First-principles data

- Co₄Ti₃V in P4/mmm, #123, Ti-site Ta (Ta_{Ti}) (14-fold site), 1 of 12 replaced: DFT (PBEsol) lattice constant a 2.935 Å, lattice constant c 11.65 Å, mean distance from the doped site to its 14 nearest neighbours 2.735 Å, change in volume per atom 0.655 %
- ordered Mg₀.₅Hg₀.₅S in Cm, #8, (010) slab, film 8.2 angstroms in thickness: DFT (r2SCAN) electron affinity 4.16 eV